First-principles data

compound	symmetry	functional	result
tetragonal Ni₃TaZn₂	P4/mmm, tetragonal	r²SCAN	nearest neighbours (Ni–Zn) 2.48 Å; nearest neighbours (Ta–Ni) 2.67 Å
Mn2AuGe2	Pmma	r²SCAN	nearest neighbours (Mn–Ge) 2.58 Å; nearest neighbours (Au–Au) 2.68 Å
orthorhombic InNi₄Y	Cmmm, orthorhombic	r²SCAN	nearest neighbours (Ni–Ni) 2.44 Å; nearest neighbours (Ni–In) 2.55 Å; nearest neighbours (Y–Ni) 2.77 Å
monoclinic Cu₄La₃Zn₇	C2/m, monoclinic	r²SCAN	nearest neighbours (Cu–Zn) 2.52 Å; nearest neighbours (La–Cu) 3.00 Å
Y2CoSi	Amm2	r²SCAN	nearest neighbours (Co–Si) 2.46 Å; nearest neighbours (Y–Co) 2.94 Å; nearest neighbours (Y–Si) 2.95 Å
tetragonal InO₄P	I4̄, tetragonal	r²SCAN	nearest neighbours (P–O) 1.54 Å; nearest neighbours (In–O) 2.03 Å
tetragonal Al₃La₂Pd₄Si	P4̄m2, tetragonal	r²SCAN	nearest neighbours (Pd–Al) 2.52 Å; nearest neighbours (Pd–Si) 2.52 Å; nearest neighbours (La–Al) 3.30 Å
monoclinic Na₅O₅Sb	C2/c, monoclinic	r²SCAN	nearest neighbours (Sb–O) 1.92 Å; nearest neighbours (Na–O) 2.28 Å